Simulation summary

DFT-r2SCAN predicts that the Ni(Si) defect in 4H-CSi (ground-state configuration in each charge state) (remark: not checked against measurements) has a defect relaxation volume for q = 0 of 1.7 Å³, a formation energy sensitivity to equibiaxial tensile strain in the (001) plane for the defect with charge 0, ∂E_form/∂ε of -10 meV/%, a strain sensitivity of the defect formation energy under [100] uniaxial tensile stress, signed minimum over orientations (q = 0) of -52 meV/% and a rate of change of the formation energy with uniaxial-stress tensile strain along [100], q = 0, highest value over orientations of 20 meV/%.